{"compound": "α-cristobalite SiO2(101) with a single-silanol density of 4.9 nm⁻²", "system": "band of the antisymmetric C-H stretch of CH3 bonded to Si (6 modes per cell) at the reacting site before the step O-SiMe3* + [AlMe2(OiPr)]2 → O-Al2Me3(OiPr)2* + SiMe4 (earlier: SiMe3(NMe2) binds at O-H and loses NMe2 as HNMe2), simulation cell of 1.6 nm²", "method": "PBEsol", "remark": "not checked against measurements", "infrared intensity (per cell, field normal to the surface) [km/mol]": 7.8}
{"compound": "Si(100)-(2×1), with one H on each dimer atom", "system": "band of the twist of CH2 bonded to C and Si (mixed with the rock of CH3 bonded to C; the higher in wavenumber of 2 such; one mode per cell) at the reacting site after the step Si-H* + Si(nPr)(OMe)3 → Si-Si(nPr)(OMe)2* + MeOH, 1.2 nm² cell", "method": "rev-vdW-DF2", "remark": "not checked against measurements; the product may have lower forms", "infrared intensity (per cell, field normal to the surface) [km/mol]": 0.8}